Calculated properties

Task: estimate the DFT-r2SCAN result for NiCu₁₄Sn (Amm2).
Answer: mean Bader charge (Ni) -0.17 e, mean Bader charge (Cu) -0.01 e and mean Bader charge (Sn) 0.38 e

Task: estimate the DFT-r2SCAN result for YPt2Sn2 (P4/nmm).
Answer: mean Bader charge (Y) 1.81 e, mean Bader charge (Pt) -1.41 e and mean Bader charge (Sn) 0.50 e